Computed values

O vacancy decorated with 2 H atoms in the interfacial region of Si4O5N2 on Si(001), 1.5 Å into the amorphous Si4O5N2 from interface 1; r²SCAN (remark: one site in one model; not checked against measurements); binding energy (positive if bound) relative to 2 separate atoms of interstitial H 4.3 Å into the amorphous Si4O5N2 (Fermi level at the VBM of Si): 2.09 eV; binding energy (positive if bound) relative to 2 separate atoms of interstitial H 4.3 Å into the amorphous Si4O5N2 (Fermi level at mid-gap of Si): 2.67 eV; binding energy (positive if bound) relative to 2 separate atoms of interstitial H 4.3 Å into the amorphous Si4O5N2 (Fermi level at the CBM of Si): 1.91 eV